Simulation summary

crystal & space group & method & enthalpy of formation [eV/atom] \\
\hline
InGaTe2 & R3m & PBE+D3(BJ) & -0.28 \\
MgZnAsCl & P3m1, No. 156 & r²SCAN & -0.67 \\